Computed values

| crystal | space group | system | method | remark | result |
|---|---|---|---|---|---|
| Gd2WO6 | P212121 | interstitial Mg | r2SCAN | - | binding energy of an extra magnesium atom to the host lattice -0.45 eV; insertion voltage for a single Mg atom -0.23 V; excess volume of the cell with one added Mg atom over the pristine cell 6.2 Å³; change in the cell's net magnetic moment due to a single magnesium interstitial 0.00 μ_B |
| monoclinic Ba6La2Fe4O15 | Cc | Mg_i defect | r2SCAN+U | with the framework broken | binding energy of an extra magnesium atom to the host lattice -0.10 eV |
| Fe5AlSi4 | P4/mmm | interstitial Mg | r2SCAN | with one Si atom pushed out of its site, with the framework broken | binding energy of an extra magnesium atom to the host lattice -7.32 eV |
| Zr15N16 | P-1 | interstitial Mg | r2SCAN | - | binding energy of an extra magnesium atom to the host lattice 1.71 eV; insertion voltage for a single Mg atom 0.85 V; excess volume of the cell with one added Mg atom over the pristine cell 0.1 Å³; change in the cell's net magnetic moment due to a single magnesium interstitial 0.00 μ_B |